| crystal | space group | functional | hole conductivity effective mass (directional harmonic mean) [m_0] |
|---|---|---|---|
| AgBiO2 | R-3m | r²SCAN | 1.497 |